DFT results

Q: What does r2SCAN give for the (011) facet of KCuZrS3 (potassium copper zirconium sulfide) (Cmcm, orthorhombic)?
A: The surface energy is 0.47 J/m2.

Task: estimate the r2SCAN result for Sr2ScNbO6 (P21/c).
Answer: energy of formation -3.42 eV/atom

Task: estimate the HSE06 result for Sr5MoN5 (C2/m).
Answer: calculated least direct gap 0.76 eV and calculated band gap with spin-orbit coupling 0.60 eV

Q: What does r2SCAN+rVV10 give for PrRu2Ge2 (I4/mmm)?
A: The volume is 18.3 Å³/atom.

Task: estimate the Boltzmann equation in the hybrid HSE06 result for CuAl3As2Se2 (P-4m2, tetragonal) (temperature: 300).
Answer: mean lattice thermal conductivity at 300 K by the Boltzmann equation in HSE06 9.46 W/(m K), lattice thermal conductivity in its worst direction at 300 K by the Boltzmann equation in HSE06 5.25 W/(m K), ratio of the best direction's lattice thermal conductivity to the worst's at 300 K by the Boltzmann equation in HSE06 2.20, mean width of the phonons, as a share of their frequency, at 300 K by the Boltzmann equation in HSE06 1.16 % and share of the lattice thermal conductivity that is tunnelling between modes at 300 K by the Boltzmann equation in HSE06 0.86 %

Q: What does HSE06 give for RbSb (rubidium antimonide) (P212121, orthorhombic)?
A: The calculated least direct gap is 1.09 eV.
In experiments on RbSb (P212121), the band gap is 0.88 eV.

Q: What does r2SCAN+rVV10, from the elastic constants give for NbCl4 (niobium chloride) (C2/m, monoclinic)?
A: The longitudinal sound speed of a polycrystal is 3.27 km/s, the shear sound speed of a polycrystal is 1.85 km/s and the Debye temperature from the elastic constants is 196 K.

Task: estimate the r2SCAN+rVV10 result for MgCd3S4 (magnesium cadmium sulfide) (P-43m, cubic).
Answer: bulk modulus 62 GPa

Task: estimate the DEVSIM on a coarser mesh, from AMSET on HSE06's bands result for Sc2CBr2 (R-3m, rhombohedral) (level: amset-hse06, length: 12, thickness: 3, oxide: 0.7, gates: 2, supply: 0.6, off: -8).
Answer: on-current of the ring's n-type transistor 491 μA/μm and on-current of the ring's p-type transistor 455 μA/μm

Q: What does r2SCAN give for CaIrF6 (calcium iridium fluoride) (R-3, rhombohedral)?
A: The shear modulus is 12 GPa and the Young's modulus is 29 GPa.

Q: What does HSE06 give for YbSe2 (ytterbium selenide) (I4/mcm, tetragonal)?
A: The calculated least direct gap is 1.26 eV and the calculated band gap with spin-orbit coupling is 0.38 eV.

Task: estimate the r2SCAN result for the (110) surface of Gd3MgO (Pm-3m).
Answer: work function 3.07 eV

Task: estimate the r2SCAN result for ErIrGe2 (Immm).
Answer: bulk modulus 138 GPa

Q: What does r2SCAN give for the (20-1) surface of Sc5Ge2 (C2/c)?
A: The work function is 3.45 eV.

Q: What does r2SCAN give for FeB-type YCu (Pnma)?
A: The calculated band gap is 0.00 eV.
In experiments on YCu (B2 (CsCl type), Pm-3m), the band gap is 0 eV (a metal, no gap).

Task: estimate the HSE06 result for ZnInGaTe4 (zinc indium gallium telluride) (I-4, tetragonal).
Answer: calculated least direct gap 1.84 eV

Q: What does r2SCAN+rVV10, for the best-conducting or the mean polarisation give for In5Te3 (indium telluride) (Cmcm, orthorhombic) (remark: above a zero of ε1 at 0.77 eV that is too damped to count)?
A: The energy of the lowest plasmon for the best-conducting or the mean polarisation is 12.76 eV.

Task: estimate the r2SCAN result for Zn2InPN4 (Pmn21, orthorhombic).
Answer: shear modulus 89 GPa and Young's modulus 229 GPa

Task: estimate the r2SCAN+rVV10 result for Cu3BS4 (I-42m, tetragonal).
Answer: net moment 0.00 μB/atom

Q: What does r2SCAN+rVV10 give for HfNb2Mo (Immm)?
A: The net moment is 0.00 μB/atom.

Task: estimate the r2SCAN result for the (150) facet of La2InN (lanthanum indium nitride) (Cmcm, orthorhombic).
Answer: work function 2.87 eV

Task: estimate the r2SCAN result for KU2P3O14 (Pbcn, orthorhombic).
Answer: energy of formation -2.79 eV/atom

Q: What does r2SCANh give for chalcopyrite ZnSiP2?
A: The calculated least direct gap is 2.03 eV, the density is 3.41 g/cm³ and the energy above competing phases is -160 meV/atom.
Measurements on ZnSiP2 (I-42d) find a smallest direct gap of 2.96 eV (298 K) and a density of 3.35 g/cm³ (298 K, pycnometry).

Task: estimate the AMSET without the carriers' screening of phonons (r2SCAN's bands fitted to HSE06's, with spin-orbit coupling) result for PbSiO3 (R-3).
Answer: share of polar phonons in the pure crystal's scattering of holes at 900 K 97 %, ratio of the best axis's peak power factor with holes at 900 K by AMSET to the worst axis's at that doping 1.2, peak power factor with holes at 900 K by AMSET along the best axis 3.2 μW/(cm K²), conductivity with 10¹⁹ holes per cm³ at 900 K by AMSET 13 S/cm and mobility with 10¹⁹ holes per cm³ at 900 K by AMSET 8 cm²/(V s)

Task: estimate the r2SCAN result for Ho6BiO12 (R-3) (remark: 4f moments left out).
Answer: net moment 0.05 μB/atom

Task: estimate the r2SCAN+rVV10 result for Ag2HgSiSe2S2 (C2, monoclinic).
Answer: calculated Kane energy of the transition across the least direct gap 1.22 eV

Q: What does r2SCANh give for Ba3Ti2O7 (barium titanium oxide) (I4/mmm, tetragonal)?
A: The electronic permittivity is 4.84, the lowest optical vibration at Γ is -170 cm⁻¹ and the highest vibration at Γ, with the longitudinal shift is 657 cm⁻¹.

Q: What does r2SCAN give for the Zr-Zn-Al compound Zr2Zn3Al (Pmm2, orthorhombic)?
A: The bulk modulus is 116 GPa.

Task: estimate the r2SCAN0 result for YZrF7 (yttrium zirconium fluoride) (P21, monoclinic) (remark: without LO-TO splitting).
Answer: top optical phonon 651 cm-1

Q: What does r2SCAN give for Sr2Al3Ge (strontium aluminum germanide) (P-6m2, hexagonal)?
A: The energy of formation is -0.40 eV/atom.

Q: What does optB86b-vdW give for Bi3InS6 (bismuth indium sulfide) (R3m, rhombohedral)?
A: The density is 6.16 g/cm³ and the energy above competing phases is 28 meV/atom.

Q: What does r2SCAN+rVV10, for the best-conducting or the mean polarisation give for the In-Sn-Bi compound In2Sn3Bi2 (Pnnm, orthorhombic)?
A: The energy of the lowest plasmon for the best-conducting or the mean polarisation is 13.22 eV.